DFT results

Task: estimate the revPBE0 result for Mg₂₃MnB₈N₂₄ in I4mm.
Answer: computed maximum gap around the Fermi energy 2.112 eV, computed occupied-unoccupied gap 2.112 eV and highest spin moment of any atom 4.093 μB

Task: estimate the r2SCAN result for SnPb₂P₂Se₆ in P3.
Answer: electron effective mass 0.51 m₀

Q: What does HISS give for neutral v_Sr (site 1 of 2) in Sr₃ScIn₁₂ in P4/mmm (32-atom cell)?
A: The N(E) within ~0.4 eV of E_F is 0.432 states/eV per atom.

Q: What does PBEsol give for a (010) film of FrNa2Bi (about 8 Å thick (on the ordered crystal's own axes), with K for the outermost Na)?
A: The EA is 1.92 eV.

Task: estimate the HSE06 result for a (010) surface slab of Sc₃RhGaAl₂Sn₂ (about 12 Å thick ({10-10} on the underlying hexagonal axes), with Zr for the outermost Sc).
Answer: computed electronic band gap 0.00 eV

Task: estimate the r2SCAN result for La₄MgIn₃ in R-3m.
Answer: computed electronic band gap 0.00 eV

Task: estimate the v2-sregTM result for the (001) surface of V4W3 in I4/mmm (10.6 Å film).
Answer: N(E) within ~0.2 eV of E_F 1.270 states/eV per atom

Task: estimate the r²SCAN+rVV10 result for Sb_Zn (site 2 of 2) in Zn₂SiO₄ in R-3 (1 in 12).
Answer: net μ_spin per cell 1 μB